Calculated properties

* an SnS-type monolayer of SiGeTe2 (Si and Te above, Ge and Te below), relaxed from a polar start: DFT-PBEsol (remark: not checked against measurements; another form is lower than the polar one) lattice constant along the armchair axis 4.208 Å, lattice constant along the zigzag axis 4.121 Å, thickness between its outer atomic planes 2.97 Å, polar displacement of the metals along the armchair axis 0.218 Å, in-plane 2D polarization 323 pC/m, electrostatic potential step (vacuum above minus below) -0.156 V